DFT-r2SCAN predicts that a Zn atom (bonded to 4 O at 1.94 to 2.13 Å) in amorphous In-Zn-O with In:Zn = 1:5 (defect-free, quenched sample 5) (remark: such values missed their lab check; a learned potential made the glass) has a ⁶⁷Zn quadrupolar coupling constant C_Q of 26.4 MHz and a quadrupolar asymmetry of 0.46.
LAK on r2SCAN geometries gives a Zn atom (bonded to 4 O; to 5 O without the defect; 2.29 Å from the defect) at an O vacancy with one H 2.4 Å away (charge -1; as H on metal; the missing O was bonded to 4 Zn; the metals nearest to the vacant site are Zn at 1.6 Å, Zn at 1.6 Å, Zn at 1.8 Å, Zn at 2.3 Å and Zn at 3.2 Å) in amorphous Ga-Zn oxide (Ga:Zn = 1:5) (remark: such values missed their lab check; a learned potential made the glass; the structure isn't a minimum in HSE06; it may ionize in a larger cell; metals trap two of the electrons, and in HSE06 such forms are almost never as stable as charge +1) a ⁶⁷Zn quadrupolar coupling constant C_Q of 17.3 MHz.
DFT-r2SCAN gives a Zn atom (bonded to 4 O at 1.95 to 2.00 Å) in amorphous In-Zn-O with In:Zn = 1:3 (defect-free, quenched sample 6) (remark: such values missed their lab check; a learned potential made the glass) a ⁶⁷Zn quadrupolar coupling constant C_Q of 24.1 MHz and a quadrupolar asymmetry of 0.51.
DFT-r2SCAN gives a Zn atom (neighbours O at 1.89, 1.97, 2.01 and 2.02 Å; nearest metal Zn at 2.80 Å; 3.1 Å from the defect) at interstitial H (charge +1; as a hydroxyl; nearest metals Ga at 2.4 Å, Zn at 2.4 Å, Zn at 2.5 Å, Zn at 2.9 Å and Zn at 3.0 Å) in amorphous Ga-Zn oxide (Ga:Zn = 1:2) (remark: such values missed their lab check; a learned potential made the glass; includes a lasting rearrangement of the glass) a ⁶⁷Zn quadrupolar coupling constant C_Q of -21.5 MHz and a quadrupolar asymmetry of 0.86.
HSE06 on r2SCAN geometries predicts that a Zn atom (bonded to 4 O at 1.93 to 2.12 Å) in a-InGaZnO (In:Ga:Zn = 1:3:6) (defect-free, quenched sample 8) (remark: such values missed their lab check; a learned potential made the glass) has a ⁶⁷Zn quadrupolar coupling constant C_Q of 20.8 MHz.
HSE06 on r2SCAN geometries predicts that a Zn atom (bonded to 4 O at 1.88 to 2.07 Å) in amorphous Ga-Zn-O with Ga:Zn = 1:1 (defect-free, quenched sample 8) (remark: such values missed their lab check; a learned potential made the glass) has a ⁶⁷Zn quadrupolar coupling constant C_Q of 25.7 MHz.
DFT-r2SCAN predicts that a Zn atom (with a share of the trapped electrons; neighbours O at 2.00, 2.06 and 2.16 Å; nearest metal Ga at 2.45 Å; 2.4 Å from the defect) at an O vacancy holding one H (charge -1; as H on metal; the missing O was bonded to 2 In and 2 Zn; nearest metals In at 2.2 Å, In at 2.3 Å, Zn at 2.4 Å, Ga at 2.9 Å and Zn at 3.0 Å) in amorphous In-Ga-Zn oxide (In:Ga:Zn = 2:1:3) (remark: such values missed their lab check; a learned potential made the glass; it may ionize in a larger cell; metals trap two of the electrons, and in HSE06 such forms are almost never as stable as charge +1) has a ⁶⁷Zn quadrupolar coupling constant C_Q of -18.8 MHz and a quadrupolar asymmetry of 0.61.
DFT-r2SCAN gives a Zn atom (bonded to 4 O; 3.62 Å from the defect) at an O vacancy holding two H (charge +2; as one H on metal and a hydroxyl; the missing O was bonded to 2 In and 1 Zn; nearest metals Zn at 1.9 Å, In at 2.0 Å, In at 2.0 Å, In at 3.2 Å and Zn at 3.9 Å) in amorphous In-Zn-O with In:Zn = 1:2 (remark: such values missed their lab check; a learned potential made the glass) a ⁶⁷Zn quadrupolar coupling constant C_Q of 17.8 MHz and a quadrupolar asymmetry of 0.27.
LAK on r2SCAN geometries gives a Zn atom (bonded to 4 O; 3.89 Å from the defect) at interstitial H (charge -1; as H on metal; nearest metals Zn at 1.7 Å, In at 2.0 Å, Zn at 2.8 Å, In at 3.3 Å and Zn at 3.4 Å) in a-InGaZnO (In:Ga:Zn = 1:1:4) (remark: such values missed their lab check; a learned potential made the glass; usually not the lowest form at this charge) a ⁶⁷Zn quadrupolar coupling constant C_Q of 21.6 MHz.